Simulation summary

formula	space group	system	functional	remark	result
4H-silicon carbide	P6₃mc	oxygen interstitial defect complexed with a phosphorus substitutional on carbon, 4H polytype, charge 0, spin 1/2, on the quasi-cubic site of C, about C1 symmetry, nucleus: Si with 4 C at 1.88 to 1.90 Å, 2.69 Å from the atom with the most spin	PBEsol on HSE06 geometries	this charge is never the stable one; probably depends on the cell's size; sensitive to the k-mesh	net spin on the atom (in its Voronoi cell) 0.038 electrons
Zn at the Σ9 (111)/(-1-15)[1-10] asymmetric tilt grain boundary in fcc Cu	-	one solute atom per 1.00 nm²	r2SCAN	not checked against measurements	free-surface segregation energy from a substitutional site in bulk Cu (negative if bound) (solute at its most stable site on either fracture surface) -0.29 eV
zinc-blende GaAs	F-43m	Sn on Ga's site next to a vacancy of As, net spin 1 μB at charge +1 and 0 μB at charge 0, in a metastable form at charge +1	HISS	one charge is never the lowest (negative U)	mass-weighted displacement ΔQ between the charge states (+1/0) 10.75 amu^½ Å; largest displacement of an atom between the charge states (+1/0) 0.92 Å
β-Ga2O3	C2/m	Al on Ga's site next to a vacancy of O, on the Ga site with 6 O neighbours at a mean 2.00 Å and the O site with 3 Ga neighbours at a mean 1.87 Å, net spin 1 μB at charge +1 and 0 μB at charge 0, in a metastable form at charge +1	r²SCAN + one-dimensional multiphonon theory with HSE06 coupling	one charge is never the lowest (negative U); the pair isn't bound at some charges; near or past the s-wave limit, so it only shows fast capture; such values missed their lab check badly, and real capture can be far faster	direct multiphonon capture cross-section at 300 K (electron capture at charge +1) 2e-13 cm²